r²SCAN run on interstitial In atom in the vicinity of the a-Al₂O₃/a-InGaZn₄O₇ interface, on the a-InGaZn₄O₇ side, 0.7 Å from interface 2, bonds to O: 5 at charge +3, 5 at charge +1 (remark: one site in one model; shallow levels aren't counted; includes a wider rearrangement of the stack; the defect moves or rebonds away from this site) finished: stable charge across the gap of amorphous InGaZn4O7 = 3 e
HISS run on C_i near the SiO₂/4H-SiC(0001) and (000-1) interfaces (structure model 3), a-SiO₂/4H-SiC(0001̄) (C face), interface 2, 0.6 Å into the a-SiO₂, q = +2: 1 C + 1 O neighbours, q = -2: 1 C + 1 H + 1 O + 1 Si neighbours (remark: one site in one model; includes a wider rearrangement of the stack; the defect moves or rebonds away from this site; the same calculation in HSE06 missed its lab check) finished: effective correlation energy U (charge 0) = 3.36 eV, effective correlation energy U (charge -1) = -0.32 eV
r²SCAN+rVV10 run on single Au atom adsorbed on clean NiAl(110) (remark: this method missed its lab check on barriers) finished: hopping diffusion barrier in the easiest direction = 0.343 eV
HISS run on baddeleyite (zirconia), Fe_{Zr}, total magnetic moment 5 μB for q = +1 and 4 μB for q = 0 (remark: the spin is unsure; a lower electronic state was found; such values missed their lab check) finished: vertical emission energy if radiative (electron capture at charge +1) = 3.35 eV